crystal	system	theory	remark	result
gaseous HfH(iPr)3	name: hydridotriisopropylhafnium	B2GP-PLYP-D3(BJ)//ωB97X-D3(BJ)	not checked against measurements; the ion is at best metastable	adiabatic electron affinity -0.22 eV; anion vertical detachment energy 0.39 eV
gaseous NiMe	name: methylnickel	B2GP-PLYP-D3(BJ)//ωB97X-D3(BJ)	not checked against measurements; spin-contaminated; a ground state's spin is unsure	adiabatic electron affinity 0.52 eV
gaseous SnH(NH2)3	name: triamidohydridotin	r²SCAN-D4//ωB97X-D3(BJ)	not checked against measurements; the ion is at best metastable	adiabatic electron affinity 0.10 eV; anion vertical detachment energy 1.37 eV
gaseous CH3C(O)OC(CH3)2	-	ωB97M-V//ωB97X-D3(BJ)	not checked against measurements	adiabatic electron affinity 0.54 eV
gaseous MgHEt	name: ethylhydridomagnesium	PBE0-D3(BJ)//ωB97X-D3(BJ)	not checked against measurements; the ion is at best metastable	adiabatic electron affinity 0.22 eV; anion vertical detachment energy 0.63 eV
gaseous B2H6	name: diborane	B2GP-PLYP-D3(BJ)//ωB97X-D3(BJ)	not checked against measurements; the ion is at best metastable	adiabatic electron affinity (the anion is rearranged) -0.20 eV; anion vertical detachment energy (the anion is rearranged) 2.78 eV
gaseous ZrCp(NH2)3	name: triamido(cyclopentadienyl)zirconium	B2GP-PLYP-D3(BJ)//ωB97X-D3(BJ)	not checked against measurements; more diffuse functions might bind the anion more; the ion is at best metastable	adiabatic electron affinity -0.47 eV; anion vertical detachment energy -0.02 eV
gaseous Si2H6	name: disilane	ωB97M-V//ωB97X-D3(BJ)	not checked against measurements; the ion is at best metastable	adiabatic electron affinity -0.55 eV; anion vertical detachment energy 0.62 eV